CuAlSnSe4 (I-4)
functional: r²SCAN+rVV10
net magnetic moment μ: 0.00 μB per atom

H2Br3 (P-1)
functional: r²SCAN+rVV10
net magnetic moment μ: 0.00 μB per atom

alpha-BiB3O6 (C2)
functional: HSEsol
net magnetic moment μ: 0.00 μB per atom

KCuZnTe2 (I-4m2)
functional: r²SCAN+rVV10
net magnetic moment μ: 0.00 μB per atom

NaAl(BF4)F3 (R3)
functional: DFT (r2SCAN)
net magnetic moment μ: 0.00 μB per atom

K2ZnSe2 (Ibam)
functional: r²SCAN+rVV10
net magnetic moment μ: 0.00 μB per atom

L10 NiCu (P4/mmm)
functional: DFT-PBEsol
net magnetic moment μ: 0.00 μB per atom

ScPtSi (P-62m)
functional: DFT (r2SCAN)
net magnetic moment μ: 0.00 μB per atom